Crystal & Space group & Functional & Result \\
\hline
W$_6$PCl$_{17}$ & C2, monoclinic & r²SCAN+U+rVV10 & centroid of the W-projected phonon DOS 128 cm^-1; centroid of the P-projected phonon DOS 352 cm^-1; centroid of the Cl-projected phonon DOS 211 cm^-1 \\
orthorhombic perovskite CaCsI$_3$ & - & r²SCAN+rVV10 & centroid of the Cs-projected phonon DOS 47 cm^-1; centroid of the Ca-projected phonon DOS 163 cm^-1; centroid of the I-projected phonon DOS 62 cm^-1 \\